Computed values

At the transition-state theory on rev-vdW-DF2//r²SCAN+rVV10 level, hexafluoroacetylacetone (enol) adsorbed on clean Ru(0001) surface (1.01 nm² supercell) (remark: this method missed its lab check on desorption) shows an Arrhenius Ea for molecular desorption at 250 °C of 2.19 eV, a decadic logarithm of the molecular desorption rate constant in s⁻¹ at 150 °C of -6.2, a decadic logarithm of the molecular desorption rate constant in s⁻¹ at 250 °C of -1.2, a decadic logarithm of the molecular desorption rate constant in s⁻¹ at 350 °C of 2.1 and a decadic logarithm of the molecular desorption rate constant in s⁻¹ at 450 °C of 4.6.
According to transition-state theory on HSE06-D3(BJ)//r²SCAN+rVV10, MoCl5 adsorbed on a full inhibitor layer of 1,3-diisopropylimidazol-2-ylidene (bound by IiPr + H* → C9H17N2*; 0.7 per nm²) on a-SiO2 with an OH site density of 4.1 sites/nm² (1.45 nm² supercell) (remark: not checked against measurements; one patch of a glass that a learned potential made; the slab has a lower form; with estimated vibrations) has an Arrhenius Ea for molecular desorption at 400 °C of 2.36 eV, a decadic logarithm of the molecular desorption rate constant in s⁻¹ at 250 °C of -3.7, a decadic logarithm of the molecular desorption rate constant in s⁻¹ at 400 °C of 1.4 and a decadic logarithm of the molecular desorption rate constant in s⁻¹ at 550 °C of 4.6.
At the transition-state theory on HSE06-D3(BJ)//r²SCAN+rVV10 level, 2,2,6,6-tetramethyl-3,5-heptanedione (enol) adsorbed on a-Si3N4 with 4.3 NH2/nm² and 4.3 NH/nm² (2.33 nm² supercell) (remark: not checked against measurements; one patch of a glass that a learned potential made; the slab has a lower form) shows an Arrhenius Ea for molecular desorption at 250 °C of 0.76 eV, a decadic logarithm of the molecular desorption rate constant in s⁻¹ at 150 °C of 8.9, a decadic logarithm of the molecular desorption rate constant in s⁻¹ at 250 °C of 10.7, a decadic logarithm of the molecular desorption rate constant in s⁻¹ at 350 °C of 11.8 and a decadic logarithm of the molecular desorption rate constant in s⁻¹ at 450 °C of 12.6.
According to transition-state theory on rev-vdW-DF2//r²SCAN+rVV10, MoCl5 adsorbed on a full inhibitor layer of butyltrihydroxysilane (bound by Si(nBu)(OH)3 → SiC4H11O3* + ½ H2; 5.6 per nm²) on bare (100) face of TiN (1.78 nm² supercell) (remark: not checked against measurements; its electronic state is in doubt; the adsorbed precursor is ionized, so this holds only at about one per cell; with estimated vibrations) has an Arrhenius Ea for molecular desorption at 400 °C of 0.59 eV, a decadic logarithm of the molecular desorption rate constant in s⁻¹ at 250 °C of 11.1, a decadic logarithm of the molecular desorption rate constant in s⁻¹ at 400 °C of 12.4 and a decadic logarithm of the molecular desorption rate constant in s⁻¹ at 550 °C of 13.2.
At the transition-state theory on optB88-vdW//r²SCAN+rVV10 level, methoxo(methyl)bis(methylcyclopentadienyl)hafnium adsorbed on a-HfO2 with an OH site density of 6.7 sites/nm² (1.19 nm² supercell) (remark: not checked against measurements; one patch of a glass that a learned potential made) shows an Arrhenius Ea for molecular desorption at 250 °C of 1.61 eV, a decadic logarithm of the molecular desorption rate constant in s⁻¹ at 150 °C of 0.1, a decadic logarithm of the molecular desorption rate constant in s⁻¹ at 250 °C of 3.8, a decadic logarithm of the molecular desorption rate constant in s⁻¹ at 350 °C of 6.3 and a decadic logarithm of the molecular desorption rate constant in s⁻¹ at 450 °C of 8.0.
According to transition-state theory on optB88-vdW//r²SCAN+rVV10, bis(ethylcyclopentadienyl)ruthenium adsorbed on a full inhibitor layer of aniline (bound by aniline + OH* → C6H6N* + H2O; 4.5 per nm²), less one molecule per cell, on a-Al2O3 with an OH site density of 7.2 sites/nm² (1.11 nm² supercell) (remark: not checked against measurements; crowded by its periodic images; one patch of a glass that a learned potential made; the slab has a lower form; with estimated vibrations) has an Arrhenius Ea for molecular desorption at 250 °C of 0.85 eV, a decadic logarithm of the molecular desorption rate constant in s⁻¹ at 150 °C of 8.1, a decadic logarithm of the molecular desorption rate constant in s⁻¹ at 250 °C of 10.0 and a decadic logarithm of the molecular desorption rate constant in s⁻¹ at 350 °C of 11.3.
At the transition-state theory on rev-vdW-DF2//r²SCAN+rVV10 level, bis(cyclopentadienyl)dihydridomolybdenum adsorbed on a full inhibitor layer of acetylacetone (enol) (bound by Hacac → C5H7O2* + ½ H2; 3.3 per nm²), less one molecule per cell, on clean Mo(110) surface (1.54 nm² supercell) (remark: not checked against measurements; with estimated vibrations) shows an Arrhenius Ea for molecular desorption at 250 °C of 0.58 eV, a decadic logarithm of the molecular desorption rate constant in s⁻¹ at 150 °C of 10.1, a decadic logarithm of the molecular desorption rate constant in s⁻¹ at 250 °C of 11.5 and a decadic logarithm of the molecular desorption rate constant in s⁻¹ at 350 °C of 12.3.
At the transition-state theory on rev-vdW-DF2//r²SCAN+rVV10 level, MoCl5 adsorbed on a full inhibitor layer of 1-hexene (bound by BuCHCH2 → C6H11* + ½ H2; 3.4 per nm²) on clean W(110) surface (1.48 nm² supercell) (remark: not checked against measurements; it binds more strongly between the inhibitors; the adsorbed precursor is ionized, so this holds only at about one per cell; with estimated vibrations) shows an Arrhenius Ea for molecular desorption at 400 °C of 1.72 eV, a decadic logarithm of the molecular desorption rate constant in s⁻¹ at 250 °C of 0.2, a decadic logarithm of the molecular desorption rate constant in s⁻¹ at 400 °C of 4.0 and a decadic logarithm of the molecular desorption rate constant in s⁻¹ at 550 °C of 6.3.
According to transition-state theory on HSE06-D3(BJ)//r²SCAN+rVV10, PH3 adsorbed on Si(100)-p(2×2) (bare surface, buckled dimers) (1.18 nm² supercell) (remark: not checked against measurements) has an Arrhenius Ea for molecular desorption at 250 °C of 1.29 eV, a decadic logarithm of the molecular desorption rate constant in s⁻¹ at 150 °C of 0.3, a decadic logarithm of the molecular desorption rate constant in s⁻¹ at 250 °C of 3.2, a decadic logarithm of the molecular desorption rate constant in s⁻¹ at 350 °C of 5.2 and a decadic logarithm of the molecular desorption rate constant in s⁻¹ at 450 °C of 6.6.
According to transition-state theory on optB88-vdW//r²SCAN+rVV10, MoCl5 adsorbed on a full inhibitor layer of acetylacetone (enol) (bound by Hacac → C5H7O2* + ½ H2; 2.7 per nm²) on bare Co(0001) (1.47 nm² cell) (remark: not checked against measurements; each molecule is taken to wait as the bound ion; the adsorbed precursor is ionized, so this holds only at about one per cell; the inhibitors move aside, over an unknown barrier; with estimated vibrations) has an Arrhenius Ea for molecular desorption at 400 °C of 1.56 eV, a decadic logarithm of the molecular desorption rate constant in s⁻¹ at 250 °C of 1.8, a decadic logarithm of the molecular desorption rate constant in s⁻¹ at 400 °C of 5.2 and a decadic logarithm of the molecular desorption rate constant in s⁻¹ at 550 °C of 7.3.
According to transition-state theory on rev-vdW-DF2//r²SCAN+rVV10, tetrakis(dimethylamido)titanium adsorbed on a full inhibitor layer of (dimethylamino)trimethylsilane (bound by SiMe3(NMe2) + H* → SiC3H9* + C2H7N; 3.4 per nm²), less one molecule per cell, on amorphous TiO2 with 4.1 OH per nm² (1.46 nm² cell) (remark: not checked against measurements; one patch of a glass that a learned potential made; with estimated vibrations) has an Arrhenius Ea for molecular desorption at 250 °C of 0.61 eV, a decadic logarithm of the molecular desorption rate constant in s⁻¹ at 150 °C of 11.5 and a decadic logarithm of the molecular desorption rate constant in s⁻¹ at 250 °C of 13.0.
At the transition-state theory on optB88-vdW//r²SCAN+rVV10 level, tetrakis(dimethylamido)hafnium adsorbed on a full inhibitor layer of CF3COOH (bound by CF3COOH → C2O2F3* + ½ H2; 6.1 per nm²) on clean Cu(111) surface (1.48 nm² supercell) (remark: not checked against measurements; the adsorbed precursor is ionized, so this holds only at about one per cell; with estimated vibrations) shows an Arrhenius Ea for molecular desorption at 250 °C of 1.22 eV, a decadic logarithm of the molecular desorption rate constant in s⁻¹ at 150 °C of 4.6, a decadic logarithm of the molecular desorption rate constant in s⁻¹ at 250 °C of 7.4 and a decadic logarithm of the molecular desorption rate constant in s⁻¹ at 350 °C of 9.2.